First-principles data

With r2SCAN+rVV10, we obtain for the reaction O-Cu(acac)* + HCOOH → O-Cu(O2CH)* + Hacac (co-reactant's ligand exchange; following O-H* + Cu(acac)2 → O-Cu(acac)* + Hacac; the grafted Cu is bonded to one O of the surface) on α-cristobalite SiO2(101) with single silanols (one OH per surface Si) at 4.9 per nm² (surface supercell of 1.63 nm²) a length of the new Cu-O bond in the product of 1.83 Å.

Calculations on the reaction O-H* + Cu(hfac)2 → O-Cu(hfac)* + Hhfac (first ligand exchange) on hydroxylated α-Al2O3(0001) surface (15.3 bridging OH nm⁻²) (surface supercell of 1.37 nm²) with r2SCAN+rVV10 yield a length of the new Cu-O bond in the product of 1.87 Å.